Task: estimate the r2SCAN+rVV10 result for Cs2Au2TiTe4 (C222).
Answer: average vibrational frequency of the cesium atoms 56 cm-1, average vibrational frequency of the gold atoms 60 cm-1, average vibrational frequency of the titanium atoms 241 cm-1 and average vibrational frequency of the tellurium atoms 106 cm-1

Q: What does DFT (r2SCAN) give for Nb6Zn7 (R-3m)?
A: The phonon energy at which the cumulative resistivity at 77 K reaches 50% of its total is 18 meV.